First-principles data

We ran rev-vdW-DF2 on a (100)-oriented Pd$_2$SeS$_3$ surface (space group P2$_1$) (film thickness 5.8 Å) and found that its computed band gap is 0.60 eV.
We ran DFT-PBEsol on the (110) surface of ZrNiB4 (space group Cmmm) (11.2 Å film) and found that its density of states within about 0.2 eV of the Fermi level is 0.322 states/eV per atom.
We ran DFT-r2SCAN on a (010)-oriented strontium disulfide surface (space group C2/c) (film thickness 4.5 Å) and found that its ionization energy is 5.20 eV.
We ran DFT-r2SCAN on CsFeMo2O8 (space group P-3) (remark: not the ground state) and found that its computed widest gap near the Fermi level is 1.954 eV and its computed gap between filled and empty levels is 1.954 eV.
We ran HISS on a two-dimensional (2D) nanosheet of plumboselite (Pb$_3$SeO$_5$) (1L nanosheet) and found that its computed band gap is 4.52 eV.
When ScPt$_3$Al$_2$ (space group P6$_3$/mmc) is calculated with r²SCAN+SOC, the density of states within about 0.4 eV of the Fermi level is 0.262 states/eV per atom.
When a (001)-oriented Ba$_4$PtP surface (space group C2/c) (film thickness 9.5 Å) is calculated with DFT-r2SCAN, the density of states within about 0.2 eV of the Fermi level is 0.834 states/eV per atom.
When W$_4$Se$_5$Te$_3$ (space group Cm) is calculated with DFT (LDA) (remark: doubtful: it includes the strain energy of another functional's geometry), the formation energy is -0.40 eV/atom.
We ran r²SCAN+SOC on a neutral yttrium monovacancy ($\mathrm{V_{Y}}$) in CaYPd$_6$ (space group P4/mmm) (relative to the pure elements, supercell of 32 atoms) (remark: doubtful: it includes the strain energy of another functional's geometry) and found that its formation energy is 5.26 eV.
We ran MS0 on Pd$_5$ZnSe (space group P4/mmm) and found that its density of states within about 0.4 eV of the Fermi level is 0.344 states/eV per atom.
When a (100)-oriented CoPdNi$_2$ surface (space group I-4m2) (film thickness 8.9 Å) is calculated with DFT-r2SCAN (remark: doubtful: it includes the strain energy of another functional's geometry), the surface energy is 2.11 J/m2.
When HfPdSb (space group Pnma) is calculated with DFT-r2SCAN, the density of states within about 0.4 eV of the Fermi level is 0.390 states/eV per atom.
When a film with its surfaces parallel to the (10-10) planes of SrPt$_2$CuSi$_2$ (about 11 Å thick, orientation given in the ordered crystal's axes, with cobalt in place of the outermost platinum) is calculated with DFT-PBEsol, the mean distance to the nearest neighbour is 2.483 Å, the height between the outermost atoms is 9.496 Å and the distance from a replaced site to the nearest atom of the rest of the film is 2.151 Å.
When Mo substituting for Ta in Ta2O5 (space group Cmmm) (25% Mo) is calculated with DFT-r2SCAN (remark: doubtful), the largest spin moment on one atom is 0.577 μB.
We ran DFT-HSE06 on a (110)-oriented TaNbW$_2$ surface (space group Fm-3m) (film thickness 4.5 Å) (remark: doubtful: it includes the strain energy of another functional's geometry) and found that its surface energy is 3.18 J/m2.
When MgBeSi$_2$As$_3$P (space group P1) is calculated with DFT (LDA) (remark: doubtful: it includes the strain energy of another functional's geometry), the energy of mixing from MgBeSi2As4 and MgBeSi2P4 in the I-4 structure is 2.353 meV/atom.
We ran DFT-HSE06 on a neutral ruthenium monovacancy ($\mathrm{V_{Ru}}$) in Ru$_3$Ge$_7$ (space group Im-3m) (Ge-rich case, periodic cell with 40 atoms) (remark: doubtful: it includes the strain energy of another functional's geometry) and found that its formation energy is 1.13 eV.
In experiments on In2O3 (cubic, Ia-3), the band gap is 2.8 eV. When corundum-type indium oxide is calculated with DFT-HSE06, the computed smallest direct gap is 2.768 eV.
We ran SevenNet-l3i5 (machine-learned potential) on PbCd$_7$S$_8$ (space group Amm2) and found that its bulk modulus is 48 GPa.
When a neutral chlorine monovacancy ($\mathrm{V_{Cl}}$) (site 3 of 6) in Li$_2$AgMnCl$_6$ (space group P1) (relative to the pure elements, supercell of 30 atoms) is calculated with DFT (LDA) (remark: doubtful: it includes the strain energy of another functional's geometry), the formation energy is 1.99 eV.
We ran RPA@r²SCAN on Cs$_2$AlH$_4$F (space group P4/mmm) and found that its energy of mixing from Cs2AlF5 and Cs2AlH5 in the P4/mmm structure is 19.43 meV/atom.
We ran DFT-PBEsol on neutral iridium on the ruthenium site ($\mathrm{Ir_{Ru}}$) (site 1 of 2) in Ru$_2$IrCuAl$_4$ (space group P4/mmm) (cell size N$_{atoms}$ = 32) and found that its density of states within about 0.4 eV of the Fermi level is 0.292 states/eV per atom.
We ran DFT-PBEsol on a neutral fluorine monovacancy ($\mathrm{V_{F}}$) in LiRuF$_6$ (space group P312) (relative to the pure elements, supercell of 24 atoms) and found that its formation energy is 3.47 eV.
We ran DFT-r2SCAN on the (100) surface of Au8Zn2Sn (space group C2/m) (14.1 Å film) and found that its mean distance to the nearest neighbour is 2.653 Å, its distance between the film's outermost nuclei is 12.69 Å and its shortest distance between two atoms is 2.490 Å.
When a (10-10)-oriented ScAu$_5$ surface (space group P-62m) (film thickness 17.3 Å) is calculated with WC, the density of states within about 0.2 eV of the Fermi level is 0.487 states/eV per atom.
We ran DFT-r2SCAN on lead hafnate (space group R-3c) and found that its median energy of the optical transitions is 6.869 eV.
When the (010) surface of NaAlSe2 (space group C2/c) (13.2 Å film) is calculated with DFT-HSE06, the computed band gap is 3.75 eV.
We ran DFT-r2SCAN on Li$_5$CuO$_4$ (space group C2/m) and found that its formation energy is -1.72 eV/atom.
We ran vdW-DF-cx on a neutral nitrogen monovacancy ($\mathrm{V_{N}}$) (site 1 of 3) in B$_3$N$_2$P (space group C222) (cell size N$_{atoms}$ = 72) and found that its net spin moment of the cell is 0.985 μB and its largest spin moment on one atom is 0.098 μB.
We ran DFT-HSE06 on a (010)-oriented Rb$_2$PdO$_2$ surface (space group Cmc2$_1$) (film thickness 16.8 Å) and found that its surface energy is 0.57 J/m2.
When neutral gold on the magnesium site ($\mathrm{Au_{Mg}}$) (site 1 of 2) in Mg$_2$Au (space group Pnma) (cell size N$_{atoms}$ = 24) is calculated with DFT-PBEsol, the density of states within about 0.4 eV of the Fermi level is 0.319 states/eV per atom.
We ran SOGGA on PtAg8 (space group I4/mmm) (remark: doubtful: it includes the strain energy of another functional's geometry) and found that its formation energy is 0.02 eV/atom.